Computed values

At the r2SCAN+rVV10 level, a Ta atom (bonded to 5 N, and to O of the surface) of intact adsorbed Ta(NMe2)5 on bare m-HfO<sub>2</sub>(-111) surface (coverage 0.76 per nm²) (remark: partly dissociated, with a bond stretched by over 18%) shows a smallest bonded Ta–N distance of 2.01 angstrom, a maximum Ta–N bond length of 2.46 angstrom, a r(Ta_ads–O_surf) of 1.99 angstrom and a height z (z = 0 at the top heavy atom of the adsorbate-free surface) of 2.0 angstrom.